crystal & space group & functional & result \\
\hline
MgLaZn$_{2}$Ge$_{2}$ & P-3m1, no. 164 & GGA-PBEsol & volume per atom 19.3 Å³/atom \\
Se2Br & C2/m & r2SCAN+D3(BJ) & ΔH$_{f}$ -0.13 eV/atom \\